DFT results

GaAl3N3As in P3m1 (-2.4% biaxial strain in the (0001) plane, other dimensions held) was studied in LAK, where its density of states within about 0.2 eV of the Fermi energy equals 0.136 states/eV per atom.

Within PBEsol, orthorhombic Ag1 Co1 In1 Pd1 in Pmmm (remark: doubtful: it relaxed to a cell whose proportions differ from the given one's by over 8%) is found to have a density of states within about 0.2 eV of the Fermi energy of 0.942 states/eV per atom, a mean magnitude of the group velocity on the Fermi surface of 1.976 10⁵ m/s, a DOS spin polarization near EF of -74.47 % and a highest spin moment of any atom of 1.207 Bohr magnetons.

Pt2CoIn in P4/mmm (on the lattice of Pt2AuIn) was studied in r2SCAN, where its density of states within about 0.2 eV of the Fermi energy equals 0.511 states/eV per atom, its mean magnitude of the group velocity on the Fermi surface equals 3.925 10⁵ m/s, its DOS spin polarization near EF equals -45.59 % and its highest spin moment of any atom equals 2.112 Bohr magnetons.

Within PBEsol+D3(BJ), orthorhombic Ba2 Si1 Zn1 in Amm2 is found to have a density of states within about 0.2 eV of the Fermi energy of 0.748 states/eV per atom and a mean magnitude of the group velocity on the Fermi surface of 1.740 10⁵ m/s.

Within PBEsol, tetragonal In1 Pd7 in I4/mmm (+3% [100] uniaxial strain) is found to have a density of states within about 0.2 eV of the Fermi energy of 1.263 states/eV per atom, a strain energy of 3.046 meV per atom and a σ_uniaxial (tensile > 0) of 2.383 GPa.

monoclinic C1 V1 Zr1 in P2₁/m (in the unit cell of NbVC) was studied in GAM, where its density of states within about 0.2 eV of the Fermi energy equals 0.769 states/eV per atom.

Within vdW-DF-C09, tetragonal C3 Nb1 V1 W1 in I4mm is found to have a density of states within about 0.2 eV of the Fermi energy of 0.471 states/eV per atom.

Within WC, cubic ordered Sc₃Si₀.₅Ge₀.₅C in Fm3̄m is found to have a density of states within about 0.2 eV of the Fermi energy of 0.475 states/eV per atom.

tetragonal Ge1 Si1 W1 in P4/mmm was studied in HISS+SOC, where its density of states within about 0.2 eV of the Fermi energy equals 0.069 states/eV per atom.

Within TPSS, Zr2RuIn in P4/mmm (at 4 GPa) is found to have a density of states within about 0.2 eV of the Fermi energy of 0.790 states/eV per atom and a mean magnitude of the group velocity on the Fermi surface of 2.799 10⁵ m/s.

Within MS1, tetragonal Al2 Hf1 Zn3 in P4/mmm is found to have a density of states within about 0.2 eV of the Fermi energy of 0.397 states/eV per atom.

Within MS0, cubic Ir1 Pd7 in Fm3̄m (remark: doubtful) is found to have a density of states within about 0.2 eV of the Fermi energy of 1.504 states/eV per atom.

orthorhombic Ba2 Cu1 O3 in Immm (uniaxially strained by +1% along [001], zero transverse strain) was studied in PBEsol, where its density of states within about 0.2 eV of the Fermi energy equals 0.117 states/eV per atom, its strain energy equals 0.855 meV per atom and its σ_uniaxial (tensile > 0) equals 1.616 GPa.

tetragonal Al4 Co3 Cu1 in P4/mmm was studied in LDA, where its density of states within about 0.2 eV of the Fermi energy equals 0.389 states/eV per atom.

Within PBEsol, tetragonal Ge1 Ni2 Pd1 Pt1 Si1 in P4mm (-2.4% [110] uniaxial strain) is found to have a density of states within about 0.2 eV of the Fermi energy of 0.188 states/eV per atom, a strain energy of 6.193 meV per atom and a σ_uniaxial (tensile > 0) of -6.553 GPa.

Within BLYP, tetragonal Al2 Sr1 in I4₁/amd is found to have a density of states within about 0.2 eV of the Fermi energy of 0.677 states/eV per atom.